Calculated properties

[r2SCAN] SrLaPd4Ge4 (P4/mmm): modulus of rigidity = 39.2 GPa, modulus of elasticity in tension = 104 GPa, Poisson's ratio ν = 0.32, mass density = 7.96 g/cm^3, bulk modulus = 98.4 GPa, A^U = 0.34